With DD-r2SCAN, we obtain for Mn on Si's site in diamond cubic Si (space group Fd-3m) (in its lowest form at each charge) a V_rel (q = +1, EF = VBM) of 4.8 Å³, a relaxation volume (charge state +1, electron reservoir at the CBM) of 2.1 Å³, a strain derivative of the defect formation energy, dE_f/dε, for biaxial tension in the (001) plane, q = +1, EF at the VBM of -37 meV/% and a strain coefficient of the formation energy for uniaxial stress along [110], tension positive, charge state q = +1, EF = VBM of -17 meV/%.

Calculations on the point defect In_Si in 4H-CSi (space group P63mc, hexagonal) (in its lowest form at each charge) with DD-r2SCAN (remark: not checked against measurements) yield a defect relaxation volume for q = 0 of 10.3 Å³, a biaxial strain coefficient of the formation energy, (001) plane, tensile strain positive, charge state q = 0 of -246 meV/%, a strain sensitivity of the defect formation energy under [100] uniaxial tensile stress, signed minimum over orientations (q = 0) of -140 meV/% and a maximum ∂E_form/∂ε over orientations, uniaxial tension along [100] with lateral relaxation, charge state 0 of -77 meV/%.

With DD-r2SCAN, we obtain for Li on Zn's site in InGaZnO4 (space group P2/m) (with its cations ordered, in its lowest form at each charge) (remark: not checked against measurements) a V_rel (q = +1, EF = VBM) of 3.0 Å³ and a relaxation volume (charge state +1, electron reservoir at the CBM) of 6.6 Å³.

With GGA-PBEsol, we obtain for a nearest-neighbor V_Rh–W_Rh pair in cubic Rh (space group Fm-3m, cubic) (in the lowest form on its migration path) (remark: a rival form or path lies close; this method missed its lab check) a relaxation volume of -2.8 Å³.

Calculations on a nearest-neighbor V_Ti–Ag_Ti pair in alpha-Ti (space group P63/mmc, hexagonal) (in the lowest form on its migration path) with GGA-PBEsol (remark: a rival form or path lies close; this method missed its lab check) yield a relaxation volume of -7.3 Å³.

Calculations on the point defect Hg_Al in α-Al2O3 (space group R-3c, rhombohedral) (in its lowest form at each charge) with DD-r2SCAN (remark: not checked against measurements) yield a defect relaxation volume for q = 0 of 12.4 Å³.

With RPBE, we obtain for the point defect Mo_W in bcc W (remark: the same calculation in PBEsol missed its lab check) a relaxation volume of -0.3 Å³, a strain derivative of the formation energy under tensile biaxial strain in the (110) plane of 7 meV/% and a ∂E_form/∂ε for [100] uniaxial loading with free lateral relaxation, tensile strain positive of 3 meV/%.

Calculations on the point defect Si_i in orthorhombic HfSi2 (space group Cmcm, orthorhombic) (in an open site, not as a dumbbell, lowest such form found) with r²SCAN yield a relaxation volume V_rel calculated with a supercell of 108 lattice sites of 15.6 Å³ and a Bader charge of the Si interstitial of -0.24 e.